Computed values

PBEsol predicts that MgNi2P2 (Fmmm, No. 69) has a lattice constant a of 5.394 Å, a lattice constant b of 5.410 Å, a lattice constant c of 8.928 Å, a density of 5.191 g/cm³, a mean distance to the nearest neighbour of 2.342 Å and a mean distance from P to its 5 nearest neighbours of 2.216 Å. r2SCAN predicts that caesium nitrate (CsNO3) (Pmmn, No. 59) (-1% biaxial strain in the (100) plane) has a lattice constant a of 5.631 Å, a lattice constant b of 6.110 Å, a lattice constant c of 5.035 Å, a density of 3.737 g/cm³, a mean distance to the nearest neighbour of 1.629 Å and a shortest distance from N to its first shell of neighbours of 1.254 Å. When unstrained CsNO3 (α) is measured, the density is 3.685 g/cm³ (293 K).